First-principles data

| Compound | Functional | Remark | Result |
|---|---|---|---|
| Ag (111)/Na2O (110) (antifluorite structure) stack | r2SCAN+rVV10 with HSE06 band edges | - | electron Schottky barrier 1.31 eV |
| GdScO3 (100) [Pnma] with a HfIr3 (110) [Pm-3m] overlayer | r2SCAN+rVV10 with HSE06 band edges | this method failed a lab check: a barrier's change between two metals on one substrate; 4f levels left out | electron Schottky barrier 2.75 eV; hole Schottky barrier 3.54 eV |
| Fm-3m Th(100) on Fm-3m SrO(100) | r2SCAN+rVV10 with HSE06 band edges | this method failed a lab check: a barrier's change between two metals on one substrate | electron Schottky barrier 0.151 eV; hole Schottky barrier 4.62 eV |
| GeAsSe (001) [Pnna] with a CoSi (100) [P213] overlayer | r2SCAN+rVV10 with HSE06 band edges | this method failed a lab check: a barrier's change between two metals on one substrate | electron Schottky barrier 1.06 eV; hole Schottky barrier 1.21 eV |
| ZnSnP2 (110) [I-42d] with a Co2MnSi (110) [Fm-3m] overlayer | r2SCAN+rVV10 with HSE06 band edges | this method failed a lab check: a barrier's change between two metals on one substrate | electron Schottky barrier 0.532 eV; hole Schottky barrier 1.19 eV |
| La2Pd2O5 (110) [P42/m] with a Pd5B2 (100) [C2/c] overlayer | r2SCAN+rVV10 with HSE06 band edges | this method failed a lab check: a barrier's change between two metals on one substrate | electron Schottky barrier 0.649 eV; hole Schottky barrier 2.21 eV |
| W (110)/Y2O3 (110) (bixbyite structure) stack | r2SCAN+rVV10 with HSE06 band edges | - | electron Schottky barrier 1.94 eV |
| monolayer WSSe (S side down) on Mg(0001) | r2SCAN+rVV10 with HSE06 band edges | this method failed a lab check: a barrier's change between two contacts, against spectra | electron Schottky barrier 0.339 eV; hole Schottky barrier 1.59 eV |
| Fm-3m Au(111) on C2/c ZnSiO3(100) | r2SCAN+rVV10 with HSE06 band edges | this method failed a lab check: a barrier's change between two metals on one substrate | electron Schottky barrier 3.00 eV; hole Schottky barrier 2.55 eV |
| Fm-3m Pd(111) on Fm-3m Rb2TeCl6(111) | r2SCAN+rVV10 with HSE06 band edges | this method failed a lab check: a barrier's change between two metals on one substrate | electron Schottky barrier 0.910 eV; hole Schottky barrier 2.16 eV |
| Sn(100) on Al2O3(01−12) (corundum structure) | r2SCAN+rVV10 with HSE06 band edges | - | electron Schottky barrier 3.95 eV |
| ScN (100) [Fm-3m] with a TaN (100) [Fm-3m] overlayer, coincidence cell 2 | r2SCAN+rVV10 with HSE06 band edges | this method failed a lab check: a barrier's change between two metals on one substrate | electron Schottky barrier -0.180 eV; hole Schottky barrier 1.10 eV |
| ZrSiO4 (100) [I41/amd] with a Zr (10-11) [P63/mmc] overlayer | r2SCAN+rVV10 with HSE06 band edges | this method failed a lab check: a barrier's change between two metals on one substrate | electron Schottky barrier 1.31 eV; hole Schottky barrier 5.17 eV |
| Fm-3m Pt(111) on Fm-3m Rb2Te(111) | r2SCAN+rVV10 with HSE06 band edges | this method failed a lab check: a barrier's change between two metals on one substrate | electron Schottky barrier 0.548 eV; hole Schottky barrier 1.97 eV |
| Fddd TiGe2(010) on I41/a SrAu2O4(110) | r2SCAN+rVV10 with HSE06 band edges | this method failed a lab check: a barrier's change between two metals on one substrate | electron Schottky barrier 1.08 eV; hole Schottky barrier 2.05 eV |
| Cu3VS4 (110) [P-43m] with a Rh (110) [Fm-3m] overlayer | r2SCAN+rVV10 with HSE06 band edges | this method failed a lab check: a barrier's change between two metals on one substrate | electron Schottky barrier 0.569 eV; hole Schottky barrier 1.43 eV |
| Fd-3m NdPt2(100) on I41/amd TiO2(112) | r2SCAN+rVV10 with HSE06 band edges | this method failed a lab check: a barrier's change between two metals on one substrate; 4f levels left out | electron Schottky barrier 0.113 eV; hole Schottky barrier 3.48 eV |
| ZnTe (110) [F-43m] with a Ti2O3 (0001) [R-3c] overlayer, coincidence cell 3 | r2SCAN+rVV10 with HSE06 band edges | this method failed a lab check: a barrier's change between two metals on one substrate | electron Schottky barrier 1.31 eV; hole Schottky barrier 0.722 eV |
| BaSe3 (001) [P-421m] with a Mn2Au (001) [I4/mmm] overlayer | r2SCAN+rVV10 with HSE06 band edges | this method failed a lab check: a barrier's change between two metals on one substrate | electron Schottky barrier 0.684 eV; hole Schottky barrier 1.17 eV |
| Im-3m Ta(110) on R-3m RbLaS2(0001) | r2SCAN+rVV10 with HSE06 band edges | this method failed a lab check: a barrier's change between two metals on one substrate | electron Schottky barrier 3.08 eV; hole Schottky barrier 0.344 eV |
| ZnGeO3 (0001) [R-3] with an Al (111) [Fm-3m] overlayer | r2SCAN+rVV10 with HSE06 band edges | this method failed a lab check: a barrier's change between two metals on one substrate | electron Schottky barrier 0.256 eV; hole Schottky barrier 4.21 eV |
| Au/In2AsP (001) | r2SCAN with HSE06 band edges | this method failed a lab check: a barrier's change between two contacts on one III–V crystal; this method failed a lab check: a barrier's change between two nitrides or other such compounds on Si or Ge | electron Schottky barrier 0.0708 eV; hole Schottky barrier 0.680 eV |
| Rh2Ge on InP(110) | r2SCAN with HSE06 band edges | this method failed a lab check: a barrier's change between two contacts on one III–V crystal; this method failed a lab check: a barrier's change between two nitrides or other such compounds on Si or Ge | electron Schottky barrier 0.351 eV; hole Schottky barrier 0.985 eV |
| ZrGe2/Ge (111) | r2SCAN with HSE06 band edges | - | electron Schottky barrier 0.481 eV; hole Schottky barrier 0.171 eV |